{"compound": "BiSbSTe₂", "system": "2D form, two layers, parallel, Te over S", "method": "r2SCAN+D3(BJ)", "remark": "doubtful", "ionization potential [eV]": 6.20}